Experiment gives bulk ZnSe (wurtzite, P63mc) a band gap of 2.8 eV. the wurtzite ZnSe(101̄0) surface (P6₃mc, hexagonal) (3.5 Å film) was studied in r2SCAN, where its calculated band gap equals 2.79 eV.
Within r2SCAN, the (10-10) surface of Ta2NbC3 (P-3m1) (10.9 Å film) is found to have a calculated band gap of 0.00 eV.
Within WC, the (001) surface of Li4PH (I41/a) (6.0 Å film) is found to have a calculated band gap of 1.55 eV.
the P4 Sr3(010) surface (Fdd2, orthorhombic) (12.9 Å film) was studied in PBE, where its calculated band gap equals 0.95 eV.